We ran r2SCAN+rVV10 on At2Pb [P6_3mc] and found that its average electron effective mass is 0.22 mₑ.

We ran HSE06 on a neutral Y vacancy in YVOSe2 [C2/m] (30-atom cell) and found that its near-Fermi-level density of states (DOS, window half-width ≈ 0.4 eV) is 0.129 states/eV per atom, its spin polarisation near the Fermi level is 41.48 %, its net spin magnetization integrated over the cell is 9.926 Bohr magnetons and its largest atomic spin magnetic moment is 1.907 Bohr magnetons.

When neutral H at an interstitial site in Ba2O6SnTi [Fm-3m] (40-atom supercell) is calculated with PBEsol+DMFT, the largest screened d-shell local moment in the paramagnetic phase is 0.959 Bohr magnetons and the instantaneous d-shell moment (maximum over sites) is 1.397 Bohr magnetons.

When Ni substituting for Co (7-fold site) in Ta4Co5Sb5 [I-4] (1 in 10) is calculated with HSE06, the theoretical widest gap in the density of states around EF is 1.320 eV and the theoretical electronic gap between occupied and empty levels is 0.000 eV.

We ran r2SCAN on MoIr4Rh2Ga [P4/mmm] and found that its Debye temperature (elastic) is 436.9 K.

When a neutral native Pd interstitial in Cl2F2PdRb2 [Cmmm] (28-atom supercell) is calculated with vdW-DF2 (remark: doubtful: the moment doesn't fit the electron count, so bands are partly filled on this k-mesh), the net spin magnetization integrated over the cell is 0.667 Bohr magnetons and the largest atomic spin magnetic moment is 0.246 Bohr magnetons.

When AlGa4InSb6 [Cm] is calculated with r2SCAN, the enthalpy of formation is -0.22 eV per atom.

We ran r2SCAN on a neutral Zr-on-Zn antisite (site 1 of 4) in HfZr3Zn8 [P3m1] (36-atom cell) and found that its near-Fermi-level density of states (DOS, window half-width ≈ 0.4 eV) is 0.849 states/eV per atom.

We ran LDA on the (100) surface of CaNNiP [P4/nmm] (thickness t = 7.2 Å) and found that its near-Fermi-level density of states (DOS, window half-width ≈ 0.2 eV) is 0.432 states/eV per atom.

We ran HSE06 on a neutral native N interstitial in C3N4Zr7 [C2/m] (42-atom host supercell, chemical potentials taken from the elemental phases) (remark: doubtful: it includes the strain energy of another functional's geometry) and found that its E_form is 2.55 eV.

When InZr5N4 [C2/m] is calculated with BEEF-vdW, the near-Fermi-level density of states (DOS, window half-width ≈ 0.4 eV) is 0.595 states/eV per atom.

When the (11-20) surface of CsLaTe2 [R-3m] (7.0 Å film) is calculated with HSE06, the theoretical smallest direct gap is 1.849 eV.

We ran PET-MAD-S 1.6 (machine-learned potential) on N2SSeSr5 [Cm] and found that its volume is 25.9 Å³/atom.

We ran WC on Ag substituting for Mo (site 1 of 2) in delta-MoN [P63mc] (1 in 16) (remark: doubtful: it includes the strain energy of another functional's geometry) and found that its substitutional energy is 4.46 eV.

When a neutral native Zr interstitial in HfOZr2 [Pnna] (32-atom host supercell, chemical potentials taken from the elemental phases) is calculated with PBEsol, the E_form is 4.09 eV.

We ran r2SCAN on a neutral Si-on-Ti antisite (site 1 of 2) in Ti2VSi3 [Amm2] (36-atom cell) and found that its near-Fermi-level density of states (DOS, window half-width ≈ 0.4 eV) is 0.546 states/eV per atom.

When Al4Co3Pt [Im-3m] is calculated with rVV10, the enthalpy of formation is -0.63 eV per atom.

When Ba2Se3 [P-1] is calculated with HSE06, the unit cell dimension a is 5.187 Å, the cell parameter along the b axis is 5.169 Å, the c lattice constant is 6.696 Å, the ρ_calc is 4.978 g/cm^3, the average nearest-neighbor distance ⟨dNN⟩ is 2.919 Å and the shortest interatomic contact is 2.705 Å.

We ran HISS on Np2Rh2In [P4/mbm] and found that its theoretical electronic band gap is 0.00 eV.

When the (10-10) surface of Al3PdZr2 [P6_3/mmc] (thickness t = 9.2 Å) is calculated with r2SCAN, the average nearest-neighbor distance ⟨dNN⟩ is 2.723 Å, the slab thickness between the outermost nuclei is 7.886 Å and the shortest interatomic contact is 2.524 Å.

We ran PBEsol on the (11-20) surface of AmF2O2Rb [R-3m] (thickness t = 8.5 Å) and found that its surface energy σ is 0.36 J/m².

We ran MACE-MPA-0 (machine-learned potential) on Pb4Se4Sn3Te4Zn [C2/m] and found that its enthalpy of formation is -0.37 eV per atom.

We ran r2SCAN on the (010) surface of Ba2CN2Br2 [C2/m] (11.5 Å film) and found that its theoretical electronic band gap is 3.50 eV.

We ran LDA on a Ta atom occupying a Sc lattice site in B2GeRh5Sc2 [P4/mbm] (1 out of 8) (remark: doubtful: it includes the strain energy of another functional's geometry) and found that its substitutional energy is 1.86 eV.